Simulation summary

An In atom (bonded to 5 O; to 6 O without the defect; 2.43 Å from the defect) at an O vacancy holding one H (charge -1; as H on metal; the missing O was bonded to 4 In; nearest metals In at 2.0 Å, In at 2.2 Å, In at 2.4 Å, In at 2.6 Å and Ga at 3.4 Å) in amorphous In-Ga oxide (In:Ga = 2:1) was studied in r2SCAN (remark: not checked against measurements; a learned potential made the glass; it may ionize in a larger cell; metals trap two of the electrons, and in HSE06 such forms are almost never as stable as charge +1; includes a lasting rearrangement of the glass; without the cell's charged background, about 0.2 eV higher per unit of positive charge; with the core hole its sign may differ), where its initial-state contribution to the In 1s binding energy shift from the average over In atoms in the defect-free film equals 0.00 eV and its initial-state indium 1s core-electron binding energy minus that of the same atom without the defect equals 0.36 eV. Within r²SCAN with HSE06 band edges, Be on the Nb site in B-niobia in C2/c (at the chemical-potential limit giving the lowest formation energy, Δμ(Be) = -4.85 eV, Δμ(Nb) = -7.36 eV (elemental references)) (remark: not checked against measurements) is found to have a defect formation energy of the +3 charge state for E$_F$ at the valence band edge of 0.67 eV, a defect formation energy of the +2 charge state for E$_F$ at the valence band edge of 1.72 eV, a defect formation energy of the +1 charge state for E$_F$ at the valence band edge of 2.85 eV, a defect formation energy of the 0 charge state for E$_F$ at the valence band edge of 4.27 eV, a defect formation energy of the -2 charge state for E$_F$ at the valence band edge of 8.60 eV and a defect formation energy of the -3 charge state for E$_F$ at the valence band edge of 9.89 eV. Within ωB97X-D3(BJ), the reactant complex of the gas-phase ligand exchange Ir(EtCp)(CO)2 + AlCl3 → IrCl(CO)2 + Al(EtCp)Cl2 (singlet) is found to have an Al–C distance (bond formed in the reaction) of 3.15 Å and an Al-C MBO (bond formed on reaction) of 0.07. A C atom (bonded to 3 H and In; one of 3 alike) of intact adsorbed InMe3 on AlN(10$\bar{1}$0) with 1 ML of NH$_2$ on Al and 1 ML of H on N (1 ML = one per top-layer atom of that element) (surface coverage 1.08 nm⁻²) was studied in PBEsol ΔSCF on r²SCAN+rVV10 geometries (remark: its lab check passed, but had no case like this), where its E$_B$(C 1s) (adsorbate-free surface E$_{vac}$ = 0, calibrated to one experimental line) equals 287.56 eV. Within r²SCAN+rVV10//rev-vdW-DF2, HCOOH* → COOH* + H* on Rh(211) already carrying 5.6 × 10¹⁴ Cl adatoms/cm² (supercell area of 1.07 nm²) (remark: the same calculation in rev-vdW-DF2 missed its lab check on clean surfaces' barriers; the barrier may be too high, as the path starts above the reactants' lowest state; any barrier to entering the layer is left out; the slab's lower magnetic state isn't used) is found to have a transition-state energy relative to the gas-phase reactant of -0.19 eV. Within binary-encounter-Bethe (BEB) theory on G0W0 levels//ωB97X-D3(BJ), gaseous Ti(NMe2)3 (name: tris(dimethylamido)titanium) (remark: not checked against measurements) is found to have an electron-impact ionization rate constant (Maxwellian EEDF, T$_e$ = 2 eV) of 1.7e-15 m³/s, an electron-impact ionization rate constant (Maxwellian EEDF, T$_e$ = 3 eV) of 9.6e-15 m³/s, an electron-impact ionization rate constant (Maxwellian EEDF, T$_e$ = 5 eV) of 5e-14 m³/s and an electron-impact ionization rate constant (Maxwellian EEDF, T$_e$ = 10 eV) of 2.3e-13 m³/s. The V_N–S complex in tetragonal dititanium nitride in P4$_2$/mnm was studied in r²SCAN+rVV10 on rescaled r²SCAN geometries (remark: not checked against measurements; the lowest interstitial has a host atom off its site, which may take a high barrier to reach; in the undisturbed crystal it would dissolve less, bind to vacancies more strongly and perhaps move faster), where its log10 of the vacancy concentration per host atom required to trap 50% of the S at 100 °C equals -25.7, its log10 of the vacancy concentration per host atom required to trap 50% of the S at 400 °C equals -14.0 and its log10 of the vacancy concentration per host atom required to trap 50% of the S at 800 °C equals -8.6. L1₂ Al$_3$Sc Σ11 (113)[1$\bar{1}$0] symmetric tilt grain boundary with Ti replacing Al (solute coverage 0.9 atoms/nm²) was studied in LDA + Landauer transport (remark: the same calculation in r2SCAN missed its lab check on pure metals' clean boundaries; the functionals differ widely on the added resistance; what a magnetic solute adds depends strongly on the functional; the functionals differ on the solute's moment; may not be converged; its magnetic state is unsure), where its solute-induced increase in specific grain boundary resistance equals 0 fΩ m², its ASR (area-specific resistance) equals 1.71 fΩ m², its mean reflection coefficient for electrons equals 49.5 % and its specific Landauer conductance (per unit area) equals 0.2891 ×10¹⁵ S/m². a 5-layer stack of H-MoTe2 in AbA CaC AbA BcB CaC stacking (stacking written from the bottom layer up, anion sites capitalized) was studied in optB86b-vdW (remark: not checked against measurements), where its lattice const. (fixed to the 1L value) equals 3.518 Å, its potential step (top vacuum minus bottom vacuum) equals -114.7 mV and its 2D electric polarization along the upward surface normal equals -1.016 pC/m. Within HSE06, Ag on the Ga site in zinc-blende gallium(III) arsenide (remark: this charge state isn't settled) is found to have a shortest Ag–As separation, defect charge +1 of 2.50 Å and a displacement of Ag from the lattice site in charge state +1 of 0.01 Å. Ga diffusion by exchange with a vacancy in hexagonal titanium silicocarbide in P6$_3$/mmc (occupying the Si lattice site, associated with a missing Si atom) was studied in PBEsol on r²SCAN geometries (remark: the same calculation in r2SCAN missed its lab check), where its activation energy of diffusion at a fixed vacancy concentration equals 0.91 eV. Within RPBE//r²SCAN+rVV10, the etch step F2(g) → F (on the site's neighbour Si) + F (on the site's own Si), with the surface's Si-Si parted (the first reaction of F2 near the Si-Si back bond of (*Si)(*SiF)2SiF) on Si(110), with one F on each top Si atom (1.25 nm² cell) (remark: not checked against measurements) is found to have a reactant adsorption energy (negative if bound) of 0.12 eV and a reaction energy from separated reactants to product of -5.56 eV. Within r2SCAN, Si on the Al site paired with La on the Al site in sapphire (aluminium oxide) (charge -1, atom: Si with 3 O at 1.69 to 1.72 Å, part of the defect) is found to have a net Bader charge on Si in the ground state of 1.75 e. gaseous GeH3Br (name: bromogermane) was studied in binary-encounter-Bethe (BEB) theory on G0W0 levels//ωB97X-D3(BJ) (remark: not checked against measurements), where its electron impact energy at maximum σ$_{ion}$ equals 59 eV. Within DD-PBE0 on HSE06 geometries, Cd on the Si site in beta-trisilicon tetranitride (charge 0, spin 1, about Cs symmetry, nucleus: Si with 4 N at 1.72 to 1.73 Å, 1.73 Å from the atom with the most spin) is found to have an integrated spin magnetization in the atom's Voronoi volume of 0.000 electrons. An interstitial As atom in γ-indium(II) selenide (best-case growth conditions for incorporation, μ_As = -0.14 eV with the elemental standard state as zero) was studied in r²SCAN+rVV10 with HSE06 band edges (remark: a lower state may be missing; not checked against measurements), where its defect formation energy of the +2 charge state for E$_F$ at the valence band edge equals 2.29 eV. Within HSE06-D3(BJ)//r²SCAN+rVV10, the etch step (*C)3SiH + H2O2(g) → (*C)2SiH(OH) + *C(OH) (H2O2 breaking the Si-C back bond) on 4H-SiC(0001) surface with each topmost Si atom terminated by one H atom (cell area 0.98 nm²) (remark: not checked against measurements; on the hexagonally stacked one of this polytype's two terraces; other bonds change too) is found to have a reaction energy from separated reactants to product of -0.29 eV. Within rev-vdW-DF2, the surface reaction SiH$_4$* + Cl* ⟶ SiH$_3$* + HCl* over Si-terminated CoSi$_2$(111) with 9.9 nm⁻² of preadsorbed Cl (supercell area of 1.12 nm²) (remark: this method missed its lab check on clean surfaces' barriers; the surface itself rearranges; the layer rearranges into a lower form than its reference; the layer has a lower arrangement that the search missed; the barrier may be too high, as the path starts above the reactants' lowest state; the layer rearranges into a higher form than its reference, and a lower one may exist; may include a further rebuilding of the surface) is found to have an E$_{TS}$ − E$_{IS}$, with the reactants adsorbed separately as the initial state of 2.71 eV. HF-loaded (4.1 per nm²) GaN(10$\bar{1}$0) with one F bound to each top Ga and one H bound to each top N (0.99 nm² supercell) was studied in r²SCAN+rVV10 (remark: a rebuilt layer, which a real surface needn't reach), where its number of back bonds broken in the simulation cell equals 5. Within r2SCAN, Al on Hf's site near the interface of monoclinic HfO2(001) on amorphous SiO2 (0.6 Å into the monoclinic HfO2 from interface 2, at a site bonded to 7 O) (remark: one site in one model; the same calculation in HSE06 missed its lab check) is found to have a (0/-1) charge transition level above the VBM of monoclinic HfO$_2$ of 0.46 eV. BP (F-43m) with S on 6.25% of the P sites (2.7×10²¹ cm⁻³) (periodic array of neutral dopants, at the undoped r2SCAN lattice, no spin-orbit coupling) was studied in LAK on r²SCAN geometries (remark: not checked against measurements), where its Fermi level relative to the conduction band minimum equals 0.436 eV. Within RPBE//rev-vdW-DF2, the reaction cyclo[C(CH$_3$)CH$_2$CH$_2$CH$_2$CH]* → cyclo[C(CH$_3$)CH$_2$CH$_2$CHCH]* + H* on Si-terminated ZrSi$_2$(021) (axes c < a < b) (remark: not checked against measurements) is found to have a ΔE$_{rxn}$ (species adsorbed separately) of -0.26 eV. Within binary-encounter-Bethe (BEB) theory on Hartree-Fock orbitals with an ωB97M-V threshold, gaseous AlCl2(NSi2H6) (name: dichloro(disilylamido)aluminium) (remark: this method missed its lab check) is found to have a maximum total electron ionization cross section σ$_{max}$ of 17.9 Å². Within r²SCAN on r²SCAN+rVV10 geometries, a surface O atom (bonded to 3 Zr, and to Si of the adsorbate; 0.9 Å below the adsorbate-free surface's top heavy atom) beside intact adsorbed SiH2I2 on hydroxylated monoclinic ZrO2(-111), with 4.5 bridging OH per nm² (coverage 0.75 per nm²) (remark: at best metastable, as a reacted form is lower; a bond of the surface opens) is found to have a net Bader charge of the oxygen atom in the ground state of -1.49 e and an O Bader charge (core-hole state, incl. hole charge) of -0.91 e.